DFT results

compound, case, method, remark, "energy of molecular adsorption, with negative values meaning bound [eV]"
bare Cu(111) surface, "trihydrido(trimethylamine)aluminium adsorbed on a full inhibitor layer of aniline (bound by aniline → C6H6N* + ½ H2; 5.4 per nm²), supercell area of 1.48 nm²", optB88-vdW//r²SCAN+rVV10, not checked against measurements, -0.44
amorphous HfO2 with 6.7 OH per nm², "HfCl4 adsorbed on a full inhibitor layer of benzotriazole (bound by benzotriazole + OH* → C6H4N3* + H2O; 4.2 per nm²), less one molecule per cell,, 1.19 nm² cell", HSE06-D3(BJ)//r²SCAN+rVV10, not checked against measurements; it binds more strongly between the inhibitors; one patch of a glass that a learned potential made, -1.13
amorphous Al2O3 with 7.2 F per nm², "bis(ethylcyclopentadienyl)ruthenium adsorbed on a full inhibitor layer of aniline (bound by aniline → aniline*; 0.9 per nm²), 1.11 nm² cell", rev-vdW-DF2//r²SCAN+rVV10, not checked against measurements; one patch of a glass that a learned potential made; the slab has a lower form, -0.78
"AlN(0001), with NH2 on three in four of the top Al atoms and NH3 on the rest, carrying the product of Mo(MeCp)(CO)2(NO) → Mo(MeCp)(CO)(NO)* + CO", "H2 adsorbed, supercell area of 1.00 nm²", HSE06-D3(BJ)//r²SCAN+rVV10, not checked against measurements; the polar slab has an unscreened field, -0.14
bare W(110) surface, "Mo(C6H6)2 adsorbed on a full inhibitor layer of aniline (bound by aniline → C6H6N* + ½ H2; 2.7 per nm²), less one molecule per cell,, supercell area of 1.48 nm²", rev-vdW-DF2//r²SCAN+rVV10, not checked against measurements; a structure isn't fully relaxed, -0.83
"amorphous Ta2O5 with 4.7 OH per nm², carrying the product of O-H* + Ru(EtCp)(NC4H4) → O-Ru(EtCp)* + pyrrole", "H2 adsorbed, 1.27 nm² cell", r²SCAN+rVV10, not checked against measurements; one patch of a glass that a learned potential made; the slab has a lower form, -0.41
a-Si3N4 surface at coverages of 4.3 nm⁻² for F and 4.3 nm⁻² for NH, "tricarbonyl(2,3-dimethylbutadiene)ruthenium adsorbed, supercell area of 1.16 nm²", HSE06-D3(BJ)//r²SCAN+rVV10, not checked against measurements; one patch of a glass that a learned potential made; the slab has a lower form, -0.90
OH-terminated amorphous SiO2 (4.1 OH nm⁻²), "dicarbonyl(methylcyclopentadienyl)(nitrosyl)molybdenum adsorbed on a full inhibitor layer of bis(dimethylamino)dimethylsilane (bound by SiMe2(NMe2)2 + H* → SiC4H12N* + C2H7N; 2.1 per nm²), supercell area of 1.45 nm²", HSE06-D3(BJ)//r²SCAN+rVV10, not checked against measurements; one patch of a glass that a learned potential made; the slab has a lower form, -0.82